crystal, space group, theory, result
ε-Al8Fe5, -, PBEsol+DMFT, largest lasting moment of a d shell in the paramagnet 1.309 μB; largest instantaneous moment of a d shell 2.053 μB
cubic Ni3Rh, "Pm-3m, cubic", PBEsol+DMFT, largest lasting moment of a d shell in the paramagnet 0.248 μB; largest instantaneous moment of a d shell 1.224 μB; mass enhancement of the quasiparticles 1.776